{"formula": "OY4", "sg": "Pm-3m, no. 221", "xc": "optPBE-vdW", "density of states within about 0.4 eV of the Fermi level [states/eV per atom]": 1.192}
{"formula": "Fe5Si", "sg": "P4/mmm, no. 123", "case": "(101) surface plane, 10.6-Å-thick slab", "xc": "mBEEF", "remark": "doubtful: it includes the strain energy of another functional's geometry", "surface energy [J/m²]": 2.18}
{"formula": "SnTaTi2", "sg": "P4/mmm, no. 123", "case": "(110) surface plane, 9.6-Å-thick slab", "xc": "GGA-PBEsol", "computed band gap [eV]": 0.00}
{"formula": "Ga5PtRh4", "sg": "P4/mmm, no. 123", "case": "(110) surface plane, 8.3-Å-thick slab", "xc": "HISS", "work function [eV]": 4.81}
{"formula": "GaInSSe", "sg": "C2/m, no. 12", "case": "Ge on the Ga site, 1 of 6 replaced", "xc": "rVV10", "remark": "doubtful: the moment doesn't fit the electron count, so bands are partly filled on this k-mesh", "net spin moment of the cell [μB]": 0.778, "largest spin moment on one atom [μB]": 0.129}
{"formula": "ClINbSe2", "sg": "P-1, no. 2", "xc": "HSEsol", "computed widest gap near the Fermi level [eV]": 1.748, "computed gap between filled and empty levels [eV]": 1.748}
{"formula": "CGaTa2 MAX phase", "xc": "WC", "density of states within about 0.4 eV of the Fermi level [states/eV per atom]": 0.342}
{"formula": "Ge2NiSi2Ti3", "sg": "Pm, no. 6", "case": "Mn on the Ni site, 1 of 4 replaced", "xc": "r²SCAN", "density of states within about 0.4 eV of the Fermi level [states/eV per atom]": 0.546, "spin polarisation near the Fermi level [%]": 1.53, "net spin moment of the cell [μB]": 2.903, "largest spin moment on one atom [μB]": 3.374}
{"formula": "Nb3V8Zr", "sg": "P3m1, no. 156", "case": "Hf on the vanadium site (site 2 of 4), 1 of 24 replaced", "xc": "HISS", "density of states within about 0.4 eV of the Fermi level [states/eV per atom]": 0.794}
{"formula": "PtRuScSn", "sg": "I-4m2, no. 119", "case": "(100) surface plane, 10.7-Å-thick slab", "xc": "r²SCAN", "mean distance to the nearest neighbour [Å]": 2.715, "distance between the film's outermost nuclei [Å]": 9.168, "shortest distance between two atoms [Å]": 2.581}
{"formula": "AsAuSi", "sg": "P1, no. 1", "case": "neutral vacant Si site, supercell size: 36 atoms", "xc": "HLE17", "computed gap between filled and empty levels [eV]": 0.000}
{"formula": "AsFSrZn", "case": "(100) thin film, with a thickness of about 8 Å", "xc": "GGA-PBEsol", "ionization potential [eV]": 3.66}
{"formula": "AgPt", "sg": "R-3m, no. 166", "case": "(10-11) surface plane, 4.8-Å-thick slab", "xc": "HSE06", "density of states within about 0.2 eV of the Fermi level [states/eV per atom]": 0.603}
{"formula": "monoclinic InO4V", "sg": "C2/m, no. 12", "xc": "B3PW91", "computed widest gap near the Fermi level [eV]": 4.941, "computed gap between filled and empty levels [eV]": 4.941}
{"formula": "C4Hf2NbV", "sg": "C2/m, no. 12", "xc": "MACE-MPA-0 (machine-learned potential)", "shear modulus (Hill average) [GPa]": 184.7, "Young's modulus (Hill average) [GPa]": 454.9, "Poisson's ratio (Hill average)": 0.232, "longitudinal speed of sound in a polycrystal [km/s]": 7.251, "transverse speed of sound in a polycrystal [km/s]": 4.286, "elastic Debye temperature [K]": 629.3}
{"formula": "Si5C3", "sg": "P3m1", "xc": "LDA", "remark": "doubtful: it includes the strain energy of another functional's geometry", "formation energy [eV per atom]": 0.11}
{"formula": "NbMoRuC", "sg": "P-6m2", "case": "(11-20) surface, 4.5 Å film", "xc": "vdW-DF3-opt1", "remark": "doubtful: it includes the strain energy of another functional's geometry", "surface energy [J/m²]": 2.93}
{"formula": "Mn2CoPd2Ni3", "sg": "Pmm2", "case": "neutral Ni vacancy (next to 4 Mn, 2 Ni and 6 Pd), 32-atom cell", "xc": "r²SCAN", "mean outward shift of the defect site's first shell of neighbours [Å]": -0.011, "largest shift of a host atom [Å]": 0.084}
{"formula": "GaIn4P4Sb", "sg": "Imm2, no. 44", "case": "(100) surface plane, 6.3-Å-thick slab", "xc": "HSE12s+SOC", "ionization potential [eV]": 4.85}
{"formula": "In2Li3", "sg": "R-3m, no. 166", "case": "(10-11) surface plane, 11.7-Å-thick slab", "xc": "GGA-PBEsol", "density of states within about 0.2 eV of the Fermi level [states/eV per atom]": 0.318}
{"formula": "AuIn4IrSr2", "sg": "Amm2, no. 38", "case": "neutral vacant Ir site, 32 atoms per supercell, pure elements as reference", "xc": "optB88-vdW", "remark": "doubtful: it includes the strain energy of another functional's geometry", "formation energy [eV]": 0.92}
{"formula": "PSc2Se", "sg": "Pmmn, no. 59", "xc": "HSE06", "computed band gap [eV]": 0.00}
{"formula": "C8Si7Sn", "sg": "Fmm2, no. 42", "xc": "WC", "remark": "doubtful: it includes the strain energy of another functional's geometry", "formation energy [eV per atom]": -0.12}
{"formula": "LaMgSn", "sg": "I4/mmm, no. 139", "case": "(100) surface plane, 6.8-Å-thick slab", "xc": "SOGGA", "remark": "doubtful: it includes the strain energy of another functional's geometry", "surface energy [J/m²]": 1.16}